DFT results

La$_{2}$Ir$_{4}$CoAs$_{3}$ (P$\bar{4}$m2) by r2SCAN → density of states within about 0.4 eV of the Fermi energy 0.469 states/eV per atom, spin polarisation near the Fermi level -13.89 %, maximum local spin moment 2.123 Bohr magnetons
Hf$_{3}$Ir$_{2}$Au$_{3}$ (P$\bar{6}$2m), neutral Ir-site vacancy (VIr), calculated in a cell of 24 atoms by optB86b-vdW → density of states within about 0.4 eV of the Fermi energy 0.579 states/eV per atom